First-principles data

Crystal & Symmetry & Method & Result \\
\hline
Rb2UAs2Se6 & C2/m & r2SCAN+rVV10 & volume 32.7 Å³ per atom \\
YAgTeS & R-3m & r2SCAN+rVV10 shifted to the HSE06 gap & refractive index at long wavelengths 2.81; electronic permittivity 7.92; refractive index at 589 nm 3.13; birefringence at long wavelengths 0.079; birefringence at 589 nm 0.085; onset of direct absorption at 1 per μm 2.73 eV \\